Computed values

AgCd₂AlS₄ (space group I4̄2m) by PET-MAD-S 1.6 (machine-learned potential) → atomic volume 23.2 Å³/atom
Ag₃Al₇ (space group C2/m) by EAM (force field) → atomic volume 16.6 Å³/atom
Cd₈O₂Se₅S (space group P1) by SevenNet-l3i5+D3(BJ) (machine-learned potential) → atomic volume 24.6 Å³/atom
Sn₇Si (space group P4̄m2) by PET-OMat-S (machine-learned potential) → atomic volume 34.5 Å³/atom
HgZn3STe3 (space group Amm2) by SevenNet-0 (machine-learned potential) → atomic volume 29.0 Å³/atom
Lu₅ScIrO₁₂ (space group P1) by PBEsol → atomic volume 12.4 Å³/atom
NbNi₂Al (space group P6₃/mmc) by PBEsol → atomic volume 13.3 Å³/atom
HfTiSi2 (space group C2) by PBEsol → atomic volume 15.7 Å³/atom
Fe₃N₂ (space group Pnma) by r2SCAN (remark: doubtful) → atomic volume 9.0 Å³/atom
Sr₂Ni₂SbAsN (space group P1) by PBEsol → atomic volume 19.7 Å³/atom
Hf5ZrGa2O2 (space group Amm2) by PBEsol → atomic volume 16.0 Å³/atom
Mg₂Hg₄MnZnTe₈ (space group I4̄2m) by r2SCAN → atomic volume 33.6 Å³/atom
Ca₂Ti₂SnO₈ (space group C2/m) by PBEsol → atomic volume 12.8 Å³/atom
TiVAs (space group P4/nmm) by PET-MAD-S 1.6 (machine-learned potential) → atomic volume 14.8 Å³/atom
SrAgBiSe₃ (space group P2₁/m) by r2SCAN+D3(BJ) → atomic volume 26.9 Å³/atom
Mg₂SbAs₃ (space group Cmc2₁) by PET-MAD-S 1.6+D3(BJ) (machine-learned potential) → atomic volume 27.1 Å³/atom